- BaIBr (space group #62): the RPA on formation and cohesion (on r2SCAN's orbitals) cohesive energy by the RPA 3.77 eV per atom, formation energy by the RPA -2.39 eV per atom
- Pd2YO4 (space group #88): the RPA on formation and cohesion (on r2SCAN's orbitals) cohesive energy by the RPA 4.82 eV per atom, formation energy by the RPA -1.79 eV per atom
- Zr3Se4 (space group Cmmm): the RPA on formation and cohesion (on r2SCAN's orbitals) cohesive energy by the RPA 5.36 eV per atom
- Al3ScN4 (space group #38): the RPA on formation and cohesion (on r2SCAN's orbitals) cohesive energy by the RPA 5.60 eV per atom, formation energy by the RPA -1.52 eV per atom